Computed values

With r2SCAN+rVV10, we obtain for tetragonal NH₄Rb₄Mn₂Cl₉ [I4̄m2] a smallest separation ΔE_min to the next band for near-edge hole states of 0.00 eV, a lowest hole effective mass in any crystal direction of 6.80 m0, an energy separation between the VBM and the opposite-spin valence band edge of 0.00 eV and a vertical energy spacing from the valence band edge to the next band below of 0.02 eV.
With r2SCAN+rVV10, we obtain for orthorhombic Sr₂Ni₂ScO₄Cl₂F [Cmcm] a smallest separation ΔE_min to the next band for near-edge hole states of 0.12 eV, a lowest hole effective mass in any crystal direction of 0.95 m0, an energy separation between the VBM and the opposite-spin valence band edge of 0.00 eV and a vertical energy spacing from the valence band edge to the next band below of 0.20 eV.
With r2SCAN+U, we obtain for BaSrCoUO6 [P-1] a smallest separation ΔE_min to the next band for near-edge hole states of 0.00 eV and an energy separation between the VBM and the opposite-spin valence band edge of 0.00 eV.
Calculations on tetragonal Na₂SrTeI₂ [I4/mmm] with r2SCAN+rVV10 yield a smallest separation ΔE_min to the next band for near-edge hole states of 0.00 eV, a lowest hole effective mass in any crystal direction of 0.45 m0, a largest principal effective mass of holes of 40.7 m0, an energy separation between the VBM and the opposite-spin valence band edge of 0.00 eV and a vertical energy spacing from the valence band edge to the next band below of 0.00 eV.
Calculations on orthorhombic potassium bismuth titanium oxide K₂Bi₂Ti₃O₁₀ [Aea2] with r2SCAN+rVV10 yield a smallest separation ΔE_min to the next band for near-edge hole states of 0.00 eV, a lowest hole effective mass in any crystal direction of 2.52 m0, an energy separation between the VBM and the opposite-spin valence band edge of 0.00 eV and a vertical energy spacing from the valence band edge to the next band below of 0.24 eV.
With DFT (r2SCAN), we obtain for Ag32Cu15Ge2O4(PO4)15 [P1] a smallest separation ΔE_min to the next band for near-edge hole states of 0.03 eV and an energy separation between the VBM and the opposite-spin valence band edge of 0.00 eV.